First-principles data

DFT-HSE06 predicts that Sr4Al5La (space group P4/mmm) (on the lattice of Sr4Mg5La) has a calculated electronic band gap of 0.0 eV.
r²SCAN+D3(BJ) gives Zn3Mg2SSe4 (space group R3m) a calculated electronic band gap of 2.2 eV.
DFT (LDA) gives LaYNa2O4 (space group P2/m) a calculated electronic band gap of 3.7 eV.
HSE06+D3 gives CaAgTeI (space group R-3m) a calculated electronic band gap of 2.8 eV.
DFT-r2SCAN predicts that CO2 (space group C2/c) (external pressure of 3 GPa) has a calculated electronic band gap of 7.3 eV.
optB88-vdW predicts that InCu6V (space group P4/mmm) (remark: not the ground state) has a calculated electronic band gap of 0.0 eV.
DFT-HSE06 predicts that TaCsAs2O8 (space group C2/m) ((010) in-plane biaxial strain of +0.5%) has a calculated electronic band gap of 5.1 eV.
MS1 predicts that Ag2SiS3 (space group P21/c) ((001) in-plane biaxial strain of +3%) has a calculated electronic band gap of 1.7 eV.
PBEsol+U predicts that PbFeBa2O6 (space group Fm-3m) (external pressure of 12 GPa) (remark: not the ground state) has a calculated electronic band gap of 0.0 eV.
DFT-HSE06 predicts that Nb3Pd (space group Pm-3n) has a calculated electronic band gap of 0.0 eV.
MS2 gives Pb3CdSSe3 (space group Amm2) (ordered Amm2 structure) a calculated electronic band gap of 0.4 eV.
r²SCAN+D3(BJ) predicts that N2Te3O2 (space group C2/c) has a calculated electronic band gap of 0.0 eV.
rSCAN gives FePSe (space group P21/c) (uniaxial [001] strain of -1.5%) a calculated electronic band gap of 0.5 eV.
DFT (LDA) gives Ir4Zr4Si3Ge (space group Pm) a calculated electronic band gap of 0.0 eV.
r²SCAN50 predicts that Hf3ZrS8 (space group C2/m) has a calculated electronic band gap of 4.2 eV.
EV93 predicts that Zn2Pb2SeTe3 (space group P-4m2) (external pressure of 6 GPa) has a calculated electronic band gap of 0.0 eV.
HSEsol gives Bi4STe5 (space group Cm) (sheared by +1.5% between the [010] and [001] axes) a calculated electronic band gap of 0.8 eV.
DFT (LDA) predicts that Bi2AuPt (space group P-3m1) has a calculated electronic band gap of 0.0 eV.
PBEsol+DMFT predicts that Mn2BaGe2 (space group I4/mmm) ((001) in-plane biaxial strain of +1%) has a calculated electronic band gap of 0.0 eV.
DFT-HSE06 predicts that CoNiCu9Al (space group P3m1) has a calculated electronic band gap of 0.0 eV.
GW (G₀W₀@HSE06) predicts that Ga4InPSb4 (space group I-4) (using the InAl4PSb4 cell parameters) has a calculated electronic band gap of 1.0 eV.
HSE12 gives Ni12PtFeCo4 (space group P-1) (+2% axial strain along [100] at fixed cross-section) a calculated electronic band gap of 0.0 eV.
DD-PBE0 predicts that C4H12Si (space group Pnma) (at 4 GPa) has a calculated electronic band gap of 9.7 eV.
DFT-PBEsol gives Y2Ba2O5 (space group C2/m) a calculated electronic band gap of 2.9 eV.
WC predicts that double perovskite WMgCa2O6 has a calculated electronic band gap of 3.4 eV.
rSCAN predicts that zinc-blende ZnSe (space group F-43m) (started as R3m) has a calculated electronic band gap of 1.8 eV. Experiment gives it a band gap of 2.67 eV (cubic, 300 K).
DFT (LDA) gives W2S2SeTe (space group P3m1) a calculated electronic band gap of 0.7 eV.
PBEsol+SOC gives Sn2NiSrGe (space group I4mm) a calculated electronic band gap of 0.0 eV.
DFT-HSE06 gives InCuIrTi (space group F-43m) (using the ZrIrCuIn cell parameters) a calculated electronic band gap of 0.0 eV.
DFT-HSE06 gives Cs2SiF6 (space group Fm-3m) a calculated electronic band gap of 9.4 eV.
DD-RSH-CAM gives Kr (space group Fm-3m) a calculated electronic band gap of 12.5 eV. Measurements on Kr (solid) find a band gap of 11.6 eV (between occupied and unoccupied single-particle bands).
mBEEF gives NiTiO3 (space group R32) (-4.5% biaxial strain in the (0001) plane) (remark: not the ground state) a calculated electronic band gap of 1.3 eV.